Computed values

compound, case, theory, remark, result
amorphous Al2O3 with 7.2 F per nm², "reaction RuCp2 → Ru(C5H5)* + C5H5* (RuCp2 = bis(cyclopentadienyl)ruthenium), 1.11 nm² cell, gas at 10 Pa", transition-state theory on HSE06-D3(BJ)//r2SCAN+rVV10, "r2SCAN+rVV10 missed its lab check on sticking probabilities; a lower path may exist; a structure isn't fully relaxed; one patch of a glass that a learned potential made; the product can fall back, so it assumes a further step that takes 1 s; the slab has a lower form", "log10 of the net rate per site in s⁻¹, ignoring competing reactions (150 °C) -34.8; log10 of the net rate per site in s⁻¹, ignoring competing reactions (250 °C) -30.6; log10 of the net rate per site in s⁻¹, ignoring competing reactions (350 °C) -27.7; log10 of the net rate per site in s⁻¹, ignoring competing reactions (450 °C) -25.6"
bare (110) face of tungsten, "H2O adsorbed on a full inhibitor layer of butylamine (bound by BuNH2 → C4H10N* + ½ H2; 6.1 per nm²), 1.48 nm² of surface per supercell", r2SCAN+rVV10, -, shortest distance from the molecule's H to the surface's H 2.17 Å; net Bader charge of the adsorbed molecule 0.00 e
clean (100)-oriented TiN surface, "reaction C8H11O2Si* + H2 → C8H12O2Si + H* at a full inhibitor layer of trimethoxy(phenyl)silane (bound by SiPh(OMe)3 → SiC8H11O2* + CH3O*; 1.1 per nm²), in-plane cell area 1.78 nm², pressure of the gas 10 Pa", transition-state theory on rev-vdW-DF2//r2SCAN+rVV10, r2SCAN+rVV10 missed its lab check on layers' densities and losses; its electronic state is in doubt; other bonds change too, "log10 of the net rate per site in s⁻¹, ignoring competing reactions (150 °C) -23.2; log10 of the net rate per site in s⁻¹, ignoring competing reactions (250 °C) -18.4; log10 of the net rate per site in s⁻¹, ignoring competing reactions (350 °C) -15.2; log10 of the net rate per site in s⁻¹, ignoring competing reactions (450 °C) -12.9"
a-HfO2 (6.7 OH/nm²), "reaction [C6H4N3]* + Hf(NMe2)4 → NMe2* + [C6H4N3]Hf(NMe2)3* (Hf(NMe2)4 = tetrakis(dimethylamido)hafnium) at a full inhibitor layer of benzotriazole (bound by benzotriazole + OH* → C6H4N3* + H2O; 4.2 per nm²), in-plane cell area 1.19 nm², pressure of the gas 10 Pa", transition-state theory on r2SCAN+rVV10, "not checked against measurements; from a constrained structure, not a true saddle; one patch of a glass that a learned potential made; with estimated vibrations", log10 of the prefactor of the reaction from the adsorbed state in s⁻¹ (250 °C) 7.5; log10 of the rate constant of the reaction from the adsorbed state in s⁻¹ (250 °C) -16.6
"SiO2(101) (α-cristobalite, 4.9 Si-H/nm²)", "reaction Mo(PhEt)2 → Mo(PhEt)* + PhEt (Mo(PhEt)2 = bis(ethylbenzene)molybdenum), 1.63 nm² of surface per supercell", optB88-vdW//r2SCAN+rVV10, not checked against measurements, reaction energy (from the separated reactants to the separated products) 1.50 eV
bare (0001) face of ruthenium, "bis(cyclopentadienyl)dimethylhafnium adsorbed on a full inhibitor layer of bis(dimethylamino)dimethylsilane (bound by SiMe2(NMe2)2 → SiC6H17N2* + ½ H2; 1.9 per nm²), less one molecule per cell,, 1.57 nm² of surface per supercell", r2SCAN+rVV10, -, shortest distance from the molecule's C to the surface's Ru 2.19 Å; height of the precursor's Hf above the undisturbed layer's top heavy atom -0.5 Å; net Bader charge of the adsorbed molecule -0.47 e
bare (110) face of molybdenum, "reaction C2H5* + H2 → C2H6 + H* at a full inhibitor layer of iodoethane (bound by EtI → C2H5* + I*; 2.6 per nm²), in-plane cell area 1.54 nm², pressure of the gas 10 Pa", transition-state theory on rev-vdW-DF2//r2SCAN+rVV10, r2SCAN+rVV10 missed its lab check on layers' densities and losses; a lower path may exist; the loss may only thin the layer; the saddle may be that of another motion, "log10 of the net rate per site in s⁻¹, ignoring competing reactions (150 °C) -3.6; log10 of the net rate per site in s⁻¹, ignoring competing reactions (250 °C) -2.3; log10 of the net rate per site in s⁻¹, ignoring competing reactions (350 °C) -1.4; log10 of the net rate per site in s⁻¹, ignoring competing reactions (450 °C) -0.8"
bare (111) face of copper, "reaction SiH3(NSi2H6) → SiH2(NSi2H6)* + H* at a full inhibitor layer of butanethiol (bound by BuSH → C4H9S* + ½ H2; 6.1 per nm²), less one molecule per cell,, in-plane cell area 1.48 nm², pressure of the gas 10 Pa", transition-state theory on optB88-vdW//r2SCAN+rVV10, "not checked against measurements; from a constrained structure, not a true saddle; the top may be a constrained point on the way into the layer; with estimated vibrations", Arrhenius activation energy of the reaction from the adsorbed state (250 °C) 1.10 eV; log10 of the rate constant of the reaction from the adsorbed state in s⁻¹ (250 °C) -0.6; log10 of the reverse rate constant in s⁻¹ (250 °C) 12.0; log10 of the reaction probability per collision (250 °C) -11.6
Si(110) covered by a monolayer of hydrogen (one atom bound to each uppermost Si), "Ge2H6 adsorbed, in-plane cell area 1.25 nm², pressure of the gas 10 Pa", transition-state theory on optB88-vdW//r2SCAN+rVV10, not checked against measurements, "log10 of the equilibrium fractional coverage by the intact molecule, ignoring reactions (250 °C) -8.7"
"model Ru native oxide: disordered RuO2 overlayer on Ru(0001), 3.8 OH per nm²", "reaction Ru(tmm)(CO)3 → Ru(tmm)(CO)2* + CO (Ru(tmm)(CO)3 = tricarbonyl(trimethylenemethane)ruthenium) at a full inhibitor layer of acetylacetone (enol) (bound by Hacac + OH* → C5H7O2* + H2O; 2.5 per nm²), less one molecule per cell,, 1.57 nm² of surface per supercell", rev-vdW-DF2//r2SCAN+rVV10, not checked against measurements; its electronic state is in doubt; one patch of a glass that a learned potential made; other bonds change too, reaction energy (from the separated reactants to the separated products) 0.46 eV